BaRh2Si9 (space group C2/c)
functional: DFT-r2SCAN
heat of formation: -0.4 eV/atom

La3InO6 (space group #36)
functional: r2SCANh
heat of formation: -3.2 eV/atom